Rh₂Zn₅ (space group R3̄m, no. 166) by r2SCAN meta-GGA => absorption of a small sphere in water (400 to 700 nm) 20 μm²/μm³, absorption of a small sphere in water (700 to 1350 nm) 5.6 μm²/μm³
LaNi₂Sn (space group Pmma, no. 51) by r2SCAN meta-GGA => states at the Fermi level 0.77 per eV per atom
Fe₆O₇F₅ (space group Pm, no. 6) by r2SCAN+U shifted to the HSE06 gap => refractive index at 589 nm (at 42° from a) 2.04, refractive index at 589 nm (at 46° from c) 3.55, refractive index at 589 nm (along b) 4.23
CsSnF₃ (space group Pnma, no. 62) by r2SCAN meta-GGA => shear modulus 8.8 GPa, Young's modulus 22.5 GPa, Poisson ratio 0.28, density 4.58 g/cm³, hydrostatic bulk modulus 13.7 GPa, universal anisotropy index 2.0
LiIrTeO₆ (space group P3̄1c, no. 163) by HSE06 hybrid DFT => calculated band gap 0.78 eV
MgAl₂S₄ (space group Fd3̄m, no. 227) by r2SCAN meta-GGA => gap slope with pressure 2.2 meV/GPa, calculated gap slope with log volume -0.19 eV, calculated least direct gap slope with log volume -0.12 eV, hydrostatic bulk modulus 87.5 GPa
La₆AsTe₃S₂ (space group C2/m, no. 12) by r2SCAN+rVV10 => plasma frequency 2.57 eV, rms Fermi velocity 4.30 ×10⁵ m/s, resistivity times mean free path 34.0 ×10⁻¹⁶ Ω m², lowest plasma frequency 1.82 eV, highest plasma frequency 2.90 eV, resistivity times mean free path along best axis 27.8 ×10⁻¹⁶ Ω m²
PrCuPb (space group P6₃/mmc, no. 194) by r2SCAN meta-GGA => bulk modulus 69 GPa
Sc₂SiO₅ (space group I4₁/amd, no. 141) by r2SCAN meta-GGA => bulk modulus 178 GPa
LiLa₂HfS₅ (space group Cmc2₁, no. 36) by r2SCAN meta-GGA => volume 21.3 Å³ per atom
Na₃Sc₂SbS₆ (space group C2/m, no. 12) by r2SCAN+SOC => r2SCAN gap with the coupling 2.00 eV
Cu₂Au₂Sn (space group P4/mbm, no. 127) by r2SCAN meta-GGA => states at the Fermi level 0.25 per eV per atom
Pb2U3Se8 (space group C2/m) by r2SCAN+rVV10 => mean Bader basin volume (Pb) 28.2 Å³, mean Bader basin volume (U) 20.9 Å³, mean Bader basin volume (Se) 36.8 Å³
K₃LaPr₂Te₆ (space group C2/m, no. 12) by r2SCAN+rVV10 => nearest neighbours (Pr–Te) 3.21 Å, nearest neighbours (La–Te) 3.23 Å, nearest neighbours (K–Te) 3.49 Å
CeRuB₂ (space group Pnma, no. 62) by r2SCAN meta-GGA => mean Bader charge (Ce) 1.42 e, mean Bader charge (Ru) -0.32 e, mean Bader charge (B) -0.55 e
Ag₃F₈ (space group P2₁/c, no. 14) by r2SCAN meta-GGA => bulk over shear modulus 2.33, longitudinal sound speed 2.91 km/s, transverse sound speed 1.52 km/s, mean sound speed 1.70 km/s, Debye temperature 212 K, minimum lattice thermal conductivity 0.58 W/(m K)
SrGaCmO₄ (space group I4mm, no. 107) by r2SCAN meta-GGA => nearest neighbours (Ga–O) 1.92 Å, nearest neighbours (Cm–O) 2.34 Å, nearest neighbours (Sr–O) 2.38 Å
Mo2TeSe3 (space group P-6m2) by r2SCAN+SOC => valence spin splitting 80 meV, valence spin splitting coefficient α 0.80 eV Å, conduction spin splitting 4 meV
Sr₄LaTi₅O₁₅ (space group C2/m, no. 12) by r2SCAN+U => electrons per atom (filled shells, La 5d) 1.1, band centre from the Fermi level (filled shells, La 5d) -5.76 eV, electrons per atom (filled shells, La 4f) 0.2, band centre from the Fermi level (filled shells, La 4f) -4.60 eV, electrons per atom (filled shells, Ti 3d) 2.0, band centre from the Fermi level (filled shells, Ti 3d) -6.03 eV
CoAlSi (space group P2₁/m, no. 11) by r2SCAN meta-GGA => volume 13.4 Å³ per atom
MgNiI₄ (space group P2/m, no. 10) by r2SCAN+U+rVV10 => hole mass (along b) 0.36 m_e, hole mass (along [101]) 3.1 m_e, hole mass (along [10−1]) 4.2 m_e
Y₂MnZnC (space group P4/mmm, no. 123) by r2SCAN+SOC => magnetic anisotropy constant -0.38 MJ/m³, magnetic anisotropy energy -0.23 meV per magnetic atom
Sr₂AlSnS₅ (space group Cmc2₁, no. 36) by HSE06 hybrid DFT => calculated band gap with spin-orbit coupling 0.00 eV
Al₂Np₂O₅ (space group P4/mmm, no. 123) by r2SCAN meta-GGA => formation energy -3.10 eV per atom